{"compound": "gas-phase ligand exchange between TiBr₄ and AlH(CH₃)₂ to form TiHBr₃ and Al(CH₃)₂Br", "method": "r2SCAN-D4//ωB97X-D3(BJ)", "remark": "not checked against measurements", "heat of reaction ΔH at 298 K [kJ/mol]": 14.1}
{"compound": "cyclo[C(CH₂)CHCHCHCH]* + O* → cyclo[C(CH)CHCHCHCH]* + OH* on Ir(111)", "method": "r2SCAN+rVV10//rev-vdW-DF2", "remark": "the same calculation in rev-vdW-DF2 missed its lab check", "E_a relative to separately adsorbed reactants [eV]": 1.65}